First-principles data

With PBEsol, we obtain for BaCaBi2O4I2 in Amm2 (+1% (001) biaxial strain) a lowest ω_opt(Γ) (< 0 if imaginary) of 42.38 cm⁻¹, an ε∞ (isotropic average) of 5.177 and an isotropically averaged refractive index n(λ → ∞) of 2.275.
Calculations on YRuSi in P4/nmm (constrained to the YFeSi lattice) with r2SCAN yield a lowest ω_opt(Γ) (< 0 if imaginary) of 150.7 cm⁻¹.
Calculations on FrAu2CuSe2 in C2/m (-1% uniaxial strain along [010]) with PBEsol yield a total (electronic + ionic) dielectric constant of 8.8.
Calculations on selenium in C2 with PBEsol yield a unit cell dimension a of 6.976 Å, a b-axis length of 4.031 Å, a c-axis lattice parameter of 5.130 Å, a D_calc of 5.454 g/cm^3, a mean nearest-neighbour (NN) spacing of 2.442 Å and an average bond length from Se to its 2 closest atoms of 2.442 Å. Experimentally, Se (phase not stated) has a density of 4.8 g/cm³ (at STP).
With r2SCAN, we obtain for Mg2Mn2SiGe in Imma (remark: not the ground state) a net magnetic moment μ of 1.11 μB/atom.
Calculations on CuGaAl in F-43m with r2SCAN yield an e-ph coupling constant of 0.328 and a mean free path le of conduction electrons at 300 K of 20.18 nm.
Calculations on YScIn2N4 in C2/m with DD-PBE0 yield a theoretical smallest direct gap of 2.887 eV.
Calculations on SnAs2Te4 in R-3m with r2SCAN (remark: doubtful: the gap is so narrow that the bands may be inverted) yield an orientationally averaged effective hole mass (harmonic average) of 0.121 mₑ.